Simulation summary

r2SCAN+rVV10 predicts that hexagonal 4H-SiC(11-20), initially bare, with H adsorbed at 7.5 per nm² (1.07 nm² cell) has a mean net atomic charge (Bader) of added H with 1 C neighbours of 0.04 e and a mean H-C bond distance for added H coordinated to 1 C of 1.098 Å.

r2SCAN+rVV10 gives the clean rutile SnO2(110) surface after O → 2 Br exchange at 7.0 O sites per nm² (1.29 nm² cell) (remark: a rebuilt layer, which a real surface needn't reach; sensitive to the slab's thickness) a mean net atomic charge (Bader) of added Br with 1 Sn neighbours of -0.45 e and a mean Br-Sn bond distance for added Br coordinated to 1 Sn of 2.461 Å.

r2SCAN+rVV10 gives N/Si(100), coverage 6.8 N nm⁻², adsorbed on the clean p(2×2) buckled-dimer reconstruction (1.18 nm² cell) (remark: a rebuilt layer, which a real surface needn't reach) a mean net atomic charge (Bader) of added N with 3 Si neighbours of -2.34 e and a mean N-Si bond distance for added N coordinated to 3 Si of 1.766 Å.

r2SCAN+rVV10 predicts that Br-covered Ag(111) at a coverage of 1.2 Br atoms/nm², starting from the clean surface (0.86 nm² cell) has a mean Bader charge on adsorbed Br coordinated to 3 Ag at the fcc site of -0.47 e and an avg. Br-Ag bond length (fcc hollow, added Br bonded to 3 Ag) of 2.745 Å.